Simulation summary

zirconium(IV) telluride (ZrTe2) (R-3m), atomically thin sheet, 4L / MS-PBEl (remark: doubtful) / work function 4.85 eV
Ag1 F1 O1(010) surface (C2/m), 9.6 Å thick film / HISS (remark: doubtful: the cells may be in different spin or electronic states, so their differences needn't come from the stated change) / ionization potential 6.89 eV
FeCoPtNi (I-4m2), (100) surface, 3.7 Å film / HISS (remark: doubtful: it includes the strain energy of another functional's geometry) / surface energy 1.46 J/m²
IrNi (I41/amd), (001) surface, 9.3 Å film / r2SCAN+rVV10 / density of states within about 0.2 eV of the Fermi level 1.469 states/eV per atom
H2 Mn1 O5 Se1 (C2/c), V_H (q = 0) defect, calculated in a cell of 36 atoms / r²SCAN (remark: not the ground state) / mean outward shift of the defect site's first shell of neighbours 0.325 Å / largest shift of a host atom 0.429 Å
AgNCO (P21/m), Mg substituting for Ag, 1 in 8 / PET-MAD-S 1.6 (machine-learned potential) (remark: doubtful: it includes the strain energy of another functional's geometry) / substitution energy -2.85 eV
ordered In0.5Ga0.5As0.5Sb0.5 (Pmn21), Sb_As (q = 0) defect, calculated in a cell of 32 atoms / HSE / calculated gap between filled and empty levels 0.087 eV
ordered Sc0.2In0.8N(010) surface (Cm), 3.5 Å thick film / r2SCAN+D3(BJ)-ATM / ionization potential 4.81 eV
Hf1 Mg1 Pd1 Pt1(110) surface (F-43m), 11.4 Å thick film / r2SCAN+SOC / work function 4.12 eV
Ca3 In2 Mg2, film, in (001) orientation,, thickness t ≈ 10 Å (ordered-cell indices), Sr substitution at the outermost Ca sites / vdW-DF2 / density of states within about 0.2 eV of the Fermi level 0.726 states/eV per atom
Fe4 Mg1 Ti1 (F-43m), Ti_Mg (q = 0) defect, pure-element reservoirs, 24-atom supercell / r²SCAN (remark: doubtful) / defect formation energy -1.48 eV
In1 Pd2 Th2(100) surface (P4/mbm), 3.9 Å thick film / HSE / density of states within about 0.2 eV of the Fermi level 0.999 states/eV per atom
NbTe4 (C2/c), Cu substituting for Nb, 1 in 6 / r²SCAN / substitution energy 2.61 eV
SrLaRu2Ge2 (P4mm), Ba substituting for La, 1 in 4 / BEEF-vdW / substitution energy 0.66 eV
F16 La3 Na3 O2 Sr3 (P1), middle pair / HISS (remark: doubtful) / calculated widest gap near the Fermi level 4.938 eV
zinc-blende gallium monoarsenide (F-43m), substitutional vanadium on the Ga site, 1 in every 16 substituted / r²SCAN / net spin moment of the cell 2 μB / largest spin moment on one atom 1.948 μB